Relaxed structures from a DFT study of Cr on Si's site at the Si core of the basal 90° Shockley partial in SiC (P63mc)

They can include metastable forms and reference structures, such as a clean host or a free molecule. Learned potentials proposed many of the starting structures, and made any amorphous part.

The defect in the dipole's cell (C448CrSi447, charge +1, net moment 1 μB), relaxed in r2SCAN:
896
Lattice="19.5527 -20.1928 -1.5565 17.7566 20.1928 1.5522 0 0 12.3107" pbc="T T T"
Si 8.974 -2.385 -0.185
C 8.889 -5.503 -0.064
C 17.575 -17.964 -0.017
Si 19.369 -17.341 -0.011
C 19.453 -15.449 -0.012
Si 15.941 -14.79 -0.013
Si 21.243 -14.824 -0.012
C 15.97 -12.902 -0.012
C 21.283 -12.921 -0.014
Si 14.208 -12.27 -0.013
Si 19.512 -12.287 -0.012
Si 24.853 -12.312 -0.02
C 14.205 -10.399 -0.013
C 19.52 -10.395 -0.012
C 24.865 -10.4 -0.014
Si 12.43 -9.787 -0.015
Si 17.743 -9.764 -0.011
Si 23.083 -9.758 -0.012
Si 28.433 -9.765 -0.016
C 12.412 -7.915 -0.019
C 17.721 -7.872 -0.01
C 23.076 -7.846 -0.008
C 28.441 -7.833 -0.009
Si 8.883 -7.351 -0.036
Si 14.171 -7.28 -0.012
Si 19.49 -7.241 -0.009
Si 24.857 -7.204 -0.008
Si 30.234 -7.21 -0.016
C 14.13 -5.404 -0.008
C 19.437 -5.351 -0.006
C 24.83 -5.288 -0.002
C 30.258 -5.288 -0.02
Si 10.644 -4.886 -0.019
Si 5.408 -4.812 -0.022
Si 15.874 -4.747 -0.005
Si 21.201 -4.708 -0.006
Si 32.08 -4.692 -0.012
Si 26.619 -4.63 0.025
C 10.653 -3.055 -0.009
C 5.489 -2.926 -0.019
C 15.775 -2.856 0.003
C 21.09 -2.812 -0.007
C 32.155 -2.782 -0.017
Si 13.989 -2.253 0.004
Si 3.789 -2.238 0.01
Si 19.267 -2.199 -0.002
Si 24.656 -2.127 0.014
Si 30.369 -2.115 -0.028
C 13.787 -0.366 0.029
C 19.064 -0.313 0.002
C 36.004 -0.303 -0.007
C 26.571 -2.681 0.071
C 4.053 -0.346 0.07
Si 5.932 0.243 0.122
Si 11.992 0.229 0.072
Cr 27.248 0.494 0.292
Si 9.406 0.204 1.202
C 8.071 -3.027 1.362
C 8.968 2.095 1.413
C 20.229 -17.98 1.531
C 22.118 -15.466 1.528
C 16.805 -15.431 1.525
Si 23.92 -14.852 1.521
Si 18.585 -14.807 1.526
C 13.326 -12.879 1.526
C 18.623 -12.912 1.526
C 23.953 -12.94 1.521
Si 16.858 -12.279 1.526
Si 22.178 -12.297 1.525
C 11.549 -10.409 1.525
C 16.86 -10.396 1.526
C 22.19 -10.395 1.527
C 27.539 -10.41 1.522
Si 9.773 -9.805 1.522
Si 15.085 -9.773 1.526
Si 20.408 -9.762 1.528
Si 25.76 -9.758 1.525
C 9.765 -7.941 1.51
C 15.063 -7.891 1.525
C 20.391 -7.862 1.53
C 25.761 -7.834 1.53
Si 11.529 -7.322 1.525
Si 16.824 -7.255 1.529
Si 22.167 -7.228 1.531
Si 27.547 -7.194 1.534
C 6.256 -5.455 1.515
C 11.509 -5.462 1.529
C 16.773 -5.37 1.533
C 22.12 -5.331 1.533
C 27.553 -5.268 1.545
Si 8.029 -4.876 1.457
Si 13.242 -4.785 1.53
Si 18.527 -4.726 1.534
Si 23.892 -4.681 1.535
Si 29.378 -4.658 1.532
C 2.886 -2.871 1.541
C 13.168 -2.895 1.543
C 18.415 -2.833 1.537
C 23.782 -2.782 1.537
C 29.437 -2.75 1.529
Si 6.372 -2.358 1.526
Si 11.396 -2.31 1.527
Si 16.611 -2.216 1.543
Si 21.941 -2.178 1.536
Si 33.112 -2.174 1.526
C 1.341 -0.317 1.549
C 21.709 -0.294 1.534
C 33.351 -0.28 1.5
Si 19.9 0.329 1.542
Si 35.159 0.338 1.523
Si 29.897 0.431 1.507
Si 25.121 0.521 1.467
C 3.351 2.194 1.55
C 19.731 2.22 1.544
Si 5.182 2.796 1.544
Si 10.753 2.757 1.516
Si 16.155 2.822 1.547
Si 21.471 2.867 1.545
Si 31.861 2.905 1.542
C 5.248 4.697 1.535
C 10.688 4.659 1.531
C 16.069 4.712 1.543
C 21.399 4.749 1.546
C 31.921 4.785 1.54
Si 7.056 5.306 1.508
Si 12.47 5.315 1.54
Si 17.838 5.356 1.544
Si 28.428 5.46 1.545
C 7.077 7.229 1.526
C 12.444 7.226 1.541
C 17.799 7.251 1.544
C 23.12 7.282 1.546
C 28.426 7.322 1.54
Si 10.655 7.852 1.538
Si 16.013 7.87 1.543
Si 21.342 7.888 1.544
Si 26.652 7.919 1.545
C 10.658 9.771 1.541
C 16.007 9.765 1.544
C 21.329 9.765 1.542
C 26.644 9.777 1.537
Si 14.229 10.401 1.543
Si 19.558 10.397 1.543
Si 24.867 10.385 1.539
C 14.25 12.31 1.546
C 19.571 12.287 1.544
C 24.866 12.251 1.534
Si 16.04 12.929 1.546
Si 21.347 12.899 1.541
C 16.093 14.825 1.548
C 21.388 14.781 1.542
Si 17.891 15.45 1.548
Si 27.632 -2.115 1.609
C 11.156 -0.421 1.593
C 16.396 -0.331 1.56
Si 3.151 0.302 1.567
Si 14.572 0.285 1.584
C 14.385 2.178 1.551
C 30.078 2.307 1.551
C 24.924 2.367 1.562
Si 26.666 2.967 1.605
C 26.671 4.831 1.567
Si 23.148 5.405 1.552
C 18.001 17.347 1.554
Si 16.253 17.994 1.551
C 6.744 -0.522 1.758
C 28.062 -0.252 1.809
C 8.277 -0.526 2.471
Si 8.808 -2.357 2.905
Si 8.882 -7.338 3.044
C 8.878 -5.479 3.019
Si 10.618 -4.83 3.049
C 24.407 -0.244 3.022
C 30.781 -0.239 2.998
Si 32.547 0.367 3.042
Si 7.942 2.718 2.971
C 7.954 4.641 3.026
C 17.571 -17.964 3.062
Si 19.366 -17.34 3.067
C 19.451 -15.448 3.065
Si 15.951 -14.778 3.065
Si 21.241 -14.823 3.065
C 15.977 -12.895 3.066
C 21.281 -12.921 3.064
Si 14.21 -12.273 3.067
Si 19.511 -12.287 3.065
Si 24.855 -12.314 3.058
C 14.207 -10.402 3.066
C 19.52 -10.396 3.067
C 24.866 -10.401 3.064
Si 12.432 -9.792 3.063
Si 17.742 -9.765 3.067
Si 23.084 -9.759 3.066
Si 28.432 -9.764 3.064
C 12.418 -7.925 3.059
C 17.72 -7.873 3.068
C 23.075 -7.847 3.069
C 28.441 -7.832 3.073
Si 14.173 -7.281 3.063
Si 19.489 -7.242 3.069
Si 24.856 -7.205 3.07
Si 30.233 -7.208 3.074
C 14.134 -5.405 3.065
C 19.436 -5.352 3.073
C 24.829 -5.293 3.072
C 30.258 -5.287 3.081
Si 5.409 -4.817 3.064
Si 15.874 -4.745 3.072
Si 21.199 -4.71 3.073
Si 32.084 -4.696 3.073
Si 26.616 -4.632 3.078
C 5.494 -2.94 3.072
C 10.575 -2.936 3.057
C 15.772 -2.852 3.08
C 21.084 -2.816 3.074
C 32.17 -2.796 3.075
C 26.561 -2.697 3.082
Si 3.784 -2.248 3.08
Si 13.98 -2.247 3.087
Si 19.265 -2.2 3.077
Si 24.676 -2.129 3.055
Si 30.398 -2.11 3.066
C 13.702 -0.365 3.141
C 3.97 -0.35 3.109
C 19.054 -0.315 3.075
C 35.996 -0.302 3.072
Si 5.765 0.24 3.146
Si 0.502 0.322 3.092
Si 17.25 0.312 3.088
Si 22.55 0.361 3.059
C 6.067 2.131 3.067
C 11.664 2.12 3.087
C 17.074 2.204 3.084
C 22.357 2.246 3.086
C 32.705 2.258 3.072
Si 2.487 2.83 3.091
Si 13.454 2.782 3.091
Si 18.827 2.844 3.081
Si 24.071 2.928 3.11
Si 34.485 2.873 3.074
Si 29.278 3.01 3.095
C 13.378 4.681 3.081
C 18.743 4.73 3.082
C 24.034 4.797 3.099
C 29.301 4.856 3.081
Si 9.759 5.278 3.065
Si 15.158 5.335 3.083
Si 20.5 5.375 3.084
Si 25.785 5.443 3.102
Si 31.072 5.443 3.08
C 9.758 7.207 3.075
C 15.123 7.239 3.082
C 20.464 7.262 3.082
C 25.772 7.308 3.086
Si 7.978 7.86 3.069
Si 13.333 7.859 3.082
Si 18.683 7.879 3.082
Si 23.995 7.905 3.084
Si 29.311 7.923 3.08
C 13.332 9.767 3.083
C 18.672 9.765 3.082
C 23.984 9.77 3.079
Si 11.553 10.417 3.081
Si 16.898 10.399 3.082
Si 22.211 10.391 3.08
C 11.568 12.343 3.085
C 16.918 12.298 3.084
C 22.217 12.271 3.08
Si 18.699 12.918 3.083
Si 23.99 12.87 3.073
Si 13.366 12.95 3.084
C 18.752 14.808 3.086
C 13.408 14.853 3.085
Si 20.538 15.428 3.084
Si 15.22 15.467 3.086
C 15.322 17.367 3.087
Si 18.909 17.979 3.094
Si 11.822 0.22 3.188
C 27.533 2.38 3.157
Si 27.862 0.573 3.498
Si 8.339 0.213 4.293
C 8.057 -3.006 4.496
Si 29.969 0.545 4.483
C 8.796 2.081 4.503
C 20.227 -17.978 4.605
Si 22.036 -17.359 4.609
C 22.117 -15.465 4.603
C 16.804 -15.433 4.604
Si 23.919 -14.851 4.596
Si 18.585 -14.808 4.605
C 13.323 -12.887 4.605
C 18.622 -12.912 4.605
C 23.953 -12.939 4.597
Si 16.858 -12.279 4.605
Si 22.178 -12.296 4.602
C 11.55 -10.408 4.602
C 16.86 -10.396 4.606
C 22.19 -10.395 4.605
C 27.538 -10.411 4.599
Si 9.773 -9.805 4.597
Si 15.085 -9.772 4.604
Si 20.409 -9.762 4.606
Si 25.76 -9.758 4.603
C 9.766 -7.943 4.583
C 15.062 -7.889 4.604
C 20.392 -7.86 4.608
C 25.76 -7.832 4.608
Si 11.528 -7.32 4.589
Si 16.824 -7.255 4.607
Si 22.168 -7.226 4.609
Si 27.543 -7.185 4.613
C 6.257 -5.461 4.597
C 11.508 -5.457 4.582
C 16.773 -5.37 4.61
C 22.125 -5.327 4.611
C 27.533 -5.248 4.625
Si 8.02 -4.867 4.556
Si 13.248 -4.796 4.604
Si 18.526 -4.726 4.612
Si 23.9 -4.675 4.611
Si 29.336 -4.61 4.608
C 2.888 -2.865 4.62
C 13.183 -2.917 4.614
C 18.414 -2.833 4.616
C 23.808 -2.77 4.607
C 29.33 -2.63 4.603
Si 11.415 -2.363 4.627
Si 6.376 -2.298 4.608
Si 16.613 -2.216 4.619
Si 21.948 -2.175 4.609
Si 33.123 -2.175 4.605
C 1.355 -0.317 4.64
C 16.411 -0.33 4.626
C 21.697 -0.294 4.589
C 33.347 -0.281 4.596
Si 14.598 0.287 4.642
Si 19.893 0.329 4.607
Si 35.154 0.339 4.611
Si 25.107 0.387 4.618
C 3.365 2.188 4.634
C 14.4 2.18 4.624
C 19.722 2.22 4.62
C 24.959 2.285 4.639
C 30.142 2.393 4.618
Si 10.684 2.684 4.599
Si 5.202 2.781 4.627
Si 16.163 2.825 4.623
Si 21.461 2.867 4.621
Si 31.894 2.942 4.615
C 10.655 4.619 4.611
C 5.255 4.686 4.615
C 16.074 4.714 4.621
C 21.395 4.751 4.622
C 26.662 4.838 4.647
C 31.94 4.811 4.616
Si 7.063 5.293 4.588
Si 12.453 5.295 4.617
Si 17.841 5.357 4.621
Si 23.14 5.418 4.626
Si 28.426 5.454 4.629
C 7.08 7.221 4.604
C 12.436 7.215 4.618
C 17.8 7.252 4.621
C 23.116 7.29 4.622
C 28.426 7.319 4.621
Si 10.653 7.853 4.614
Si 16.014 7.87 4.62
Si 21.339 7.892 4.621
Si 26.651 7.918 4.623
C 10.657 9.772 4.618
C 16.007 9.766 4.621
C 21.328 9.767 4.62
C 26.643 9.776 4.614
Si 14.23 10.404 4.62
Si 19.557 10.397 4.621
Si 24.868 10.387 4.616
C 14.25 12.312 4.622
C 19.57 12.287 4.622
C 24.867 12.256 4.611
Si 16.04 12.93 4.622
Si 21.346 12.899 4.62
C 16.093 14.826 4.624
C 21.387 14.779 4.621
Si 17.891 15.451 4.625
C 18 17.35 4.631
Si 16.25 17.995 4.628
Si 27.377 -2.071 4.673
C 6.593 -0.403 4.688
Si 3.178 0.298 4.666
Si 26.666 2.984 4.677
C 11.026 -0.534 4.837
C 26.875 -0.24 4.815
C 9.484 -0.554 5.513
Si 8.974 -2.385 5.97
C 17.575 -17.965 6.14
Si 19.37 -17.341 6.145
C 19.453 -15.449 6.144
Si 15.941 -14.792 6.142
Si 21.243 -14.824 6.143
C 15.97 -12.903 6.143
C 21.283 -12.922 6.142
Si 14.207 -12.271 6.142
Si 19.512 -12.287 6.143
Si 24.853 -12.312 6.135
C 14.205 -10.399 6.142
C 19.52 -10.396 6.144
C 24.865 -10.4 6.141
Si 12.43 -9.786 6.14
Si 17.743 -9.764 6.144
Si 23.083 -9.758 6.144
Si 28.433 -9.765 6.139
C 12.412 -7.914 6.136
C 17.721 -7.872 6.145
C 23.075 -7.846 6.147
C 28.442 -7.835 6.145
Si 8.883 -7.351 6.12
Si 14.171 -7.28 6.143
Si 19.489 -7.241 6.147
Si 24.856 -7.204 6.148
Si 30.234 -7.21 6.137
C 8.889 -5.503 6.092
C 14.131 -5.404 6.147
C 19.437 -5.35 6.15
C 30.259 -5.29 6.132
Si 10.644 -4.886 6.136
Si 5.408 -4.811 6.134
Si 21.201 -4.708 6.15
Si 32.081 -4.693 6.141
C 10.653 -3.055 6.147
C 5.489 -2.925 6.136
C 32.16 -2.786 6.136
Si 30.376 -2.114 6.122
C 24.233 -0.263 6.121
C 35.999 -0.303 6.147
C 30.651 -0.22 6.073
Si 22.488 0.352 6.14
Si 32.5 0.373 6.119
C 11.691 2.121 6.143
Si 7.953 2.722 6.09
C 7.958 4.644 6.125
Si 9.759 5.281 6.145
Si 7.978 7.86 6.146
C 24.828 -5.289 6.155
Si 15.875 -4.747 6.15
Si 26.616 -4.628 6.185
C 15.776 -2.856 6.158
C 21.088 -2.811 6.151
C 26.562 -2.691 6.243
Si 13.99 -2.253 6.16
Si 3.788 -2.238 6.165
Si 19.267 -2.198 6.155
Si 24.641 -2.121 6.174
C 13.788 -0.366 6.185
C 4.052 -0.346 6.226
C 19.062 -0.312 6.159
Si 11.993 0.229 6.227
Si 0.495 0.323 6.166
Si 17.244 0.312 6.17
C 6.098 2.14 6.183
C 17.071 2.204 6.165
C 22.346 2.246 6.156
C 32.698 2.257 6.151
C 27.514 2.358 6.222
Si 13.467 2.794 6.154
Si 18.825 2.842 6.162
Si 24.061 2.939 6.157
Si 34.483 2.87 6.155
Si 29.269 2.955 6.17
C 13.383 4.688 6.157
C 18.743 4.729 6.161
C 24.028 4.805 6.159
C 29.293 4.823 6.165
Si 15.161 5.338 6.158
Si 20.5 5.374 6.162
Si 31.065 5.43 6.157
Si 25.78 5.451 6.176
C 9.759 7.209 6.152
C 15.125 7.24 6.159
C 20.464 7.262 6.161
C 25.769 7.314 6.165
Si 13.335 7.858 6.156
Si 18.683 7.879 6.16
Si 23.993 7.907 6.161
Si 29.311 7.925 6.157
C 13.334 9.765 6.158
C 18.672 9.765 6.16
C 23.983 9.772 6.156
Si 11.555 10.412 6.158
Si 16.898 10.399 6.16
Si 22.21 10.392 6.158
C 11.573 12.332 6.161
C 16.917 12.298 6.161
C 22.216 12.271 6.157
Si 13.368 12.947 6.162
Si 18.699 12.919 6.161
Si 23.991 12.867 6.152
C 13.414 14.849 6.164
C 18.752 14.81 6.163
Si 20.538 15.43 6.162
Si 15.223 15.466 6.164
C 15.329 17.365 6.166
Si 18.911 17.98 6.173
Si 5.931 0.243 6.278
Si 27.164 0.545 6.517
Si 9.406 0.204 7.357
C 8.071 -3.027 7.517
Si 8.029 -4.876 7.612
Si 25.078 0.54 7.571
C 8.968 2.095 7.568
C 20.228 -17.98 7.687
C 22.118 -15.466 7.684
C 16.805 -15.432 7.68
Si 23.92 -14.852 7.677
Si 18.585 -14.807 7.681
C 13.326 -12.88 7.681
C 18.622 -12.912 7.681
C 23.953 -12.94 7.676
Si 16.857 -12.279 7.681
Si 22.178 -12.297 7.68
C 11.549 -10.407 7.68
C 16.86 -10.397 7.682
C 22.19 -10.395 7.682
C 27.539 -10.411 7.677
Si 9.773 -9.804 7.678
Si 15.085 -9.773 7.681
Si 20.408 -9.762 7.683
Si 25.76 -9.759 7.68
C 9.765 -7.941 7.666
C 15.063 -7.891 7.681
C 20.391 -7.862 7.686
C 25.762 -7.835 7.685
Si 11.529 -7.322 7.68
Si 16.824 -7.255 7.684
Si 22.167 -7.228 7.686
Si 27.549 -7.196 7.688
C 6.256 -5.455 7.67
C 11.509 -5.462 7.684
C 16.773 -5.37 7.688
C 22.119 -5.331 7.689
C 27.557 -5.274 7.699
Si 13.242 -4.785 7.685
Si 18.527 -4.726 7.69
Si 23.891 -4.68 7.692
Si 29.384 -4.664 7.685
C 2.886 -2.87 7.696
C 13.169 -2.895 7.698
C 18.415 -2.832 7.694
C 23.779 -2.782 7.699
C 29.454 -2.764 7.683
Si 6.372 -2.358 7.681
Si 11.396 -2.31 7.682
Si 16.611 -2.216 7.7
Si 21.94 -2.176 7.695
Si 33.114 -2.177 7.679
Si 27.662 -2.107 7.747
C 11.157 -0.42 7.748
C 1.339 -0.317 7.705
C 16.398 -0.33 7.718
C 21.7 -0.293 7.698
C 33.346 -0.281 7.658
Si 3.15 0.302 7.722
Si 14.573 0.285 7.741
Si 19.897 0.329 7.703
Si 35.157 0.338 7.68
Si 29.935 0.398 7.659
C 3.351 2.194 7.705
C 14.385 2.178 7.707
C 19.727 2.221 7.701
C 30.085 2.289 7.705
C 24.911 2.391 7.708
Si 5.181 2.796 7.699
Si 10.754 2.757 7.671
Si 16.156 2.822 7.704
Si 21.468 2.868 7.698
Si 31.861 2.899 7.692
Si 26.658 3.005 7.742
C 5.248 4.697 7.69
C 10.689 4.659 7.686
C 16.07 4.712 7.699
C 21.397 4.75 7.702
C 31.921 4.782 7.695
C 26.665 4.854 7.723
Si 7.056 5.306 7.663
Si 12.47 5.315 7.695
Si 17.839 5.356 7.7
Si 23.145 5.41 7.705
Si 28.426 5.465 7.698
C 7.077 7.229 7.682
C 12.444 7.226 7.696
C 17.799 7.251 7.699
C 23.119 7.285 7.701
C 28.426 7.326 7.696
Si 10.655 7.852 7.693
Si 16.013 7.87 7.699
Si 21.341 7.89 7.7
Si 26.651 7.922 7.7
C 10.658 9.771 7.696
C 16.007 9.765 7.699
C 21.328 9.766 7.698
C 26.644 9.779 7.692
Si 14.229 10.401 7.698
Si 19.557 10.397 7.698
Si 24.867 10.386 7.694
C 14.25 12.309 7.7
C 19.571 12.288 7.699
C 24.866 12.252 7.69
Si 16.04 12.929 7.701
Si 21.347 12.9 7.697
C 16.093 14.825 7.703
C 21.388 14.781 7.698
Si 17.89 15.45 7.703
C 18 17.347 7.709
Si 16.252 17.994 7.705
C 28.17 -0.245 7.848
C 6.744 -0.522 7.913
C 8.277 -0.526 8.626
Si 8.808 -2.357 9.061
Si 7.942 2.718 9.127
C 17.57 -17.964 9.219
Si 19.366 -17.34 9.223
C 19.45 -15.448 9.221
Si 15.95 -14.78 9.22
Si 21.241 -14.823 9.22
C 15.976 -12.897 9.221
C 21.281 -12.921 9.219
Si 14.21 -12.272 9.221
Si 19.511 -12.287 9.221
Si 24.855 -12.314 9.213
C 14.207 -10.402 9.221
C 19.52 -10.396 9.222
C 24.866 -10.401 9.219
Si 12.432 -9.791 9.219
Si 17.742 -9.766 9.222
Si 23.084 -9.759 9.221
Si 28.433 -9.765 9.219
C 12.418 -7.924 9.214
C 17.72 -7.873 9.223
C 23.076 -7.847 9.224
C 28.442 -7.834 9.228
Si 8.882 -7.338 9.2
Si 14.173 -7.281 9.218
Si 19.489 -7.242 9.225
Si 24.858 -7.205 9.224
Si 30.235 -7.213 9.229
C 8.878 -5.479 9.175
C 14.134 -5.405 9.22
C 19.436 -5.352 9.228
C 24.832 -5.292 9.226
C 30.262 -5.293 9.236
Si 5.408 -4.817 9.22
Si 10.618 -4.83 9.205
Si 15.874 -4.745 9.227
Si 21.199 -4.709 9.229
Si 32.087 -4.701 9.227
Si 26.622 -4.635 9.225
C 5.494 -2.94 9.228
C 10.575 -2.936 9.212
C 15.772 -2.852 9.236
C 21.084 -2.815 9.233
C 32.178 -2.801 9.231
C 26.578 -2.7 9.223
Si 3.783 -2.248 9.235
Si 13.98 -2.247 9.242
Si 19.265 -2.2 9.235
Si 24.689 -2.125 9.205
Si 30.409 -2.125 9.22
C 19.058 -0.315 9.238
C 35.994 -0.302 9.229
C 24.43 -0.236 9.174
C 30.789 -0.25 9.174
Si 0.502 0.321 9.248
Si 17.252 0.312 9.247
Si 22.561 0.363 9.215
Si 32.556 0.367 9.209
C 6.067 2.131 9.222
C 11.664 2.12 9.242
C 17.075 2.204 9.241
C 22.358 2.248 9.24
C 32.706 2.256 9.228
Si 2.487 2.83 9.247
Si 13.454 2.782 9.246
Si 18.828 2.844 9.238
Si 34.486 2.873 9.229
Si 29.281 3.006 9.234
C 7.954 4.641 9.181
C 13.378 4.681 9.237
C 18.744 4.73 9.239
C 29.3 4.853 9.232
Si 9.759 5.278 9.22
Si 15.158 5.335 9.239
Si 20.501 5.375 9.24
Si 31.072 5.441 9.232
C 9.758 7.207 9.23
C 15.123 7.239 9.238
C 20.465 7.263 9.239
C 25.77 7.315 9.243
Si 7.978 7.86 9.224
Si 13.334 7.859 9.237
Si 18.683 7.879 9.238
Si 23.993 7.907 9.24
Si 29.312 7.925 9.234
C 13.332 9.767 9.238
C 18.672 9.766 9.237
C 23.983 9.771 9.235
Si 11.553 10.416 9.236
Si 16.898 10.399 9.238
Si 22.21 10.392 9.236
C 11.568 12.341 9.239
C 16.918 12.298 9.239
C 22.216 12.271 9.235
Si 13.366 12.949 9.238
Si 18.699 12.918 9.239
Si 23.99 12.87 9.228
C 18.752 14.809 9.241
C 13.41 14.851 9.239
Si 20.538 15.428 9.239
Si 15.221 15.466 9.241
C 15.324 17.366 9.242
Si 18.909 17.979 9.249
C 13.702 -0.365 9.297
C 3.97 -0.35 9.264
Si 5.765 0.24 9.301
Si 11.822 0.22 9.343
C 27.527 2.383 9.285
Si 24.067 2.941 9.252
C 24.031 4.807 9.255
Si 25.781 5.454 9.255
Si 27.854 0.575 9.505
Si 8.339 0.213 10.448
Si 29.978 0.541 10.648
C 9.766 -7.943 10.739
Si 11.528 -7.32 10.744
C 11.507 -5.457 10.737
Si 8.02 -4.867 10.711
C 8.057 -3.006 10.651
C 8.796 2.081 10.658
Si 7.064 5.293 10.743
C 20.227 -17.978 10.761
Si 22.037 -17.359 10.765
C 22.118 -15.465 10.758
C 16.802 -15.433 10.759
Si 23.919 -14.851 10.752
Si 18.584 -14.808 10.761
C 13.324 -12.885 10.76
C 18.622 -12.913 10.76
C 23.953 -12.939 10.752
Si 16.857 -12.279 10.761
Si 22.178 -12.296 10.757
C 11.55 -10.408 10.757
C 16.86 -10.396 10.761
C 22.191 -10.395 10.76
C 27.539 -10.412 10.755
Si 9.773 -9.805 10.753
Si 15.085 -9.772 10.759
Si 20.409 -9.761 10.761
Si 25.76 -9.758 10.758
C 15.062 -7.889 10.759
C 20.393 -7.86 10.763
C 25.76 -7.833 10.764
Si 16.824 -7.255 10.762
Si 22.17 -7.225 10.763
Si 27.544 -7.188 10.767
C 6.257 -5.462 10.752
C 16.772 -5.37 10.766
C 22.127 -5.326 10.766
C 27.535 -5.249 10.777
Si 13.248 -4.796 10.759
Si 18.526 -4.727 10.767
Si 23.904 -4.673 10.764
Si 29.342 -4.62 10.762
C 2.888 -2.865 10.776
C 13.182 -2.917 10.77
C 18.413 -2.834 10.772
C 23.817 -2.766 10.761
C 29.342 -2.643 10.755
Si 11.415 -2.363 10.782
Si 6.376 -2.298 10.764
Si 16.612 -2.217 10.775
Si 21.955 -2.177 10.765
Si 33.123 -2.176 10.763
Si 27.417 -2.098 10.801
C 6.593 -0.403 10.843
C 1.356 -0.317 10.795
C 16.41 -0.331 10.783
C 21.722 -0.293 10.753
C 26.944 -0.25 10.849
C 33.348 -0.281 10.761
Si 3.178 0.298 10.821
Si 14.598 0.287 10.798
Si 19.904 0.329 10.768
Si 35.156 0.339 10.771
Si 25.139 0.423 10.763
C 3.365 2.188 10.789
C 14.401 2.18 10.78
C 19.728 2.22 10.777
C 24.962 2.301 10.783
C 30.132 2.385 10.766
Si 10.684 2.684 10.755
Si 5.202 2.781 10.783
Si 16.163 2.825 10.779
Si 21.467 2.867 10.778
Si 31.893 2.939 10.767
Si 26.667 2.988 10.812
C 10.655 4.619 10.766
C 5.255 4.686 10.77
C 16.074 4.714 10.776
C 21.397 4.75 10.779
C 26.667 4.84 10.796
C 31.937 4.808 10.771
Si 12.453 5.295 10.772
Si 17.841 5.357 10.777
Si 23.142 5.418 10.785
Si 28.429 5.457 10.78
C 7.08 7.221 10.759
C 12.436 7.215 10.773
C 17.8 7.252 10.777
C 23.117 7.29 10.78
C 28.427 7.32 10.775
Si 10.653 7.852 10.77
Si 16.014 7.87 10.776
Si 21.339 7.892 10.778
Si 26.652 7.919 10.78
C 10.658 9.772 10.774
C 16.007 9.766 10.776
C 21.328 9.767 10.775
C 26.644 9.776 10.77
Si 14.23 10.403 10.776
Si 19.557 10.397 10.776
Si 24.868 10.387 10.772
C 14.25 12.312 10.778
C 19.57 12.287 10.777
C 24.867 12.256 10.767
Si 16.04 12.93 10.778
Si 21.346 12.899 10.775
C 16.093 14.826 10.78
C 21.387 14.779 10.776
Si 17.891 15.451 10.781
C 18 17.35 10.787
Si 16.25 17.994 10.784
C 11.026 -0.534 10.992
C 9.483 -0.554 11.668
C 30.624 -0.218 12.24
Si 7.953 2.722 12.246
C 24.308 -0.254 12.283
Si 0.497 0.323 12.321
Si 17.245 0.311 12.324
Si 22.52 0.356 12.302
Si 32.499 0.376 12.282
C 6.098 2.14 12.338
C 11.691 2.121 12.298
C 17.072 2.204 12.32
C 22.359 2.246 12.314
C 32.691 2.259 12.307
Si 13.466 2.794 12.31
Si 18.827 2.842 12.317
Si 24.073 2.933 12.317
Si 34.481 2.871 12.311
Si 29.28 2.967 12.319
C 7.958 4.644 12.281
C 13.383 4.688 12.312
C 18.743 4.729 12.317
C 24.034 4.798 12.318
C 29.298 4.831 12.317
Si 9.759 5.281 12.3
Si 15.161 5.338 12.313
Si 20.501 5.374 12.318
Si 25.786 5.443 12.334
Si 31.069 5.434 12.312
C 9.759 7.21 12.307
C 15.124 7.24 12.314
C 20.464 7.262 12.316
C 25.772 7.308 12.321
Si 7.978 7.86 12.302
Si 13.334 7.858 12.311
Si 18.683 7.879 12.316
Si 23.995 7.905 12.318
Si 29.312 7.925 12.313
C 13.334 9.765 12.313
C 18.672 9.765 12.315
C 23.984 9.77 12.312
Si 11.555 10.412 12.314
Si 16.898 10.399 12.315
Si 22.211 10.391 12.314
C 11.573 12.331 12.318
C 16.917 12.298 12.317
C 22.217 12.27 12.313
Si 13.368 12.947 12.319
Si 18.699 12.919 12.316
Si 23.991 12.867 12.307
C 13.415 14.849 12.322
C 18.752 14.81 12.318
Si 20.538 15.43 12.318
Si 15.224 15.465 12.32
C 15.329 17.365 12.323
Si 18.911 17.98 12.329
C 27.525 2.377 12.361
